Crystal  Space group  Functional  Result
Sr2IrPt3Sb4  P-4m2, no. 115  r²SCAN  Sr-4d N(EF) per eV per Sr atom 0.41; Ir-5d N(EF) per eV per Ir atom 1.11; Pt-5d N(EF) per eV per Pt atom 0.36; Sb-5s N(EF) per eV per Sb atom 0.081; Sb-5p N(EF) per eV per Sb atom 0.44
Fe3RuIr12  P4/mmm, no. 123  r²SCAN  volume per atom 13.9 Å³ per atom
CaH4C4O6  C2221, no. 20  r²SCAN  bulk modulus K 55 GPa
Zr6Sb2As  Amm2  r²SCAN  L* 80; color coordinate a* 0.00; CIELAB b* 16; CIE 1976 a,b chroma 16
Sr2LaCoMnO7  Cm, no. 8  r2SCAN+U  Mn 3d orbital occupancy per atom 4.8; occupied Mn 3d band center relative to the Fermi level -4.43 eV; O 2p orbital occupancy per atom 5.0; occupied O 2p band center relative to the Fermi level -2.87 eV
La2ZnPtO6  R-3, no. 148  r²SCAN  volume per atom 12.5 Å³ per atom
defect chalcopyrite ZnGa2Te4  I-4, no. 82  r2SCAN+rVV10  electron effective mass m* 0.40 m_0
Ta3PdCu  I4mm, no. 107  r²SCAN  imaginary part of the interband dielectric function at 3 eV 22; imaginary part of the interband dielectric function at 5 eV 13
BaCaNi4Si2  P-6m2, no. 187  r²SCAN  wavelength of the reflectance dip 560 nm; dip reflectance 42 %
Sc6FeIn2  P-62m, no. 189  r²SCAN  In 5p orbital occupancy per atom 2.9; occupied In 5p band center relative to the Fermi level -1.81 eV
CaIr4Sn6  I-42m, no. 121  r²SCAN  ρλ figure of merit along the worst transport axis 83.8 ×10⁻¹⁶ Ω m²
Pd8Ga2Al  Immm, no. 71  r²SCAN  shortest Pd–Ga distance 2.58 Å; shortest Pd–Al distance 2.61 Å
KAlVF6  Imma, no. 74  r2SCAN+U  electron DOS mass mde 0.59 m_0; electron effective density of states (Nc) at room temperature 1.2e+19 per cm³; energy of the next same-spin conduction band above the lowest conduction band 1.32 eV; valence-band density-of-states effective mass 41 m_0; 300 K effective density of valence-band states NV 6.5e+21 per cm³; ΔE to next VB (same spin) 0.04 eV
Li3InPu3S8  R-3m, no. 166  r²SCAN  magnetisation μ0M 0.49 T; spin polarisation at the Fermi level 100 %
LiAu5  Cmmm  r²SCAN  average imaginary part of the interband relative permittivity (800–2500 nm) 35
Ti6VRh5  Cmmm, no. 65  r²SCAN  Ti-3d N(EF) per eV per Ti atom 0.73; V-3d N(EF) per eV per V atom 0.51; Rh-4d N(EF) per eV per Rh atom 0.52